Simulation summary

Hf3MnCo8 (R3m) / r2SCAN meta-GGA / atomic volume 13.2 Å³ per atom
AgIn3Sb2Te2 (Cmm2) / r2SCAN+rVV10 / modulus of rigidity 17 GPa / Young's modulus E 44 GPa
CdSiP2 (I-42d) / r2SCAN meta-GGA / crystal density 3.97 g/cm^3 / energy relative to competing phases -114 meV atom⁻¹ / atomization energy per atom 3.42 eV/atom; vs experiment: density = 4 g/cm³ (chalcopyrite)
Ti2In3 (P4/m) / GGA-PBEsol / incompressibility 98 GPa